Computed values

Within r2SCAN, HfZr₂Ta₂O₁₁ (C2, no. 5) is found to have a calculated energy band gap of 3.34 eV.